DFT results

α-aluminum oxide (R-3c), vacant Al site next to H in an interstitial position, charge -1, spin 1/2, about C1 symmetry, nucleus: Al with 6 O at 1.75 to 2.08 Å, 1.94 Å from the atom with the most spin by PBEsol on HSE06 geometries (remark: the isotropic part lacks core polarization) → isotropic hyperfine parameter a for ²⁷Al -13.3 MHz, ²⁷Al dipolar hyperfine coupling b (A∥ = a_iso + 2b) 0.77 MHz